First-principles data

* Li1 Mg1 Na1 Te2 [No. 156]: MS1 hole effective mass (harmonic mean over directions) 0.709 m0
* Sr2OsO6 [P-3]: r²SCAN+D3(BJ) hole effective mass (harmonic mean over directions) 1.831 m0